[DFT-PBE] InAl2Sb3 [P3m1], +1% uniaxial strain along [1-100]: lattice constant a = 4.529 Å, c-axis length = 11.00 Å, theoretical density = 4.567 g/cm^3, mean nearest-neighbour distance = 2.722 Å, shortest Al nearest-neighbour distance = 2.687 Å, longest Al bond length in the first coordination shell = 2.748 Å
[SevenNet-l3i5 (machine-learned potential)] RuVCN [P63mc]: lowest q = 0 optical phonon frequency ν_opt (minus sign if imaginary) = -102.6 cm-1
[DFT-PBE] SnGeTe2 [R-3m] (remark: doubtful: the gap is so narrow that the bands may be crossed or inverted): theoretical Eg = 0.1 eV
[DFT-PBEsol] gallium nitride (GaN) [P63/mmc]: ΔE relative to the WZ phase = 574.2 meV atom⁻¹